Y2GaBP4 (Pm, monoclinic) / PET-OMat-S (machine-learned potential) / ΔEf: -0.63 eV atom⁻¹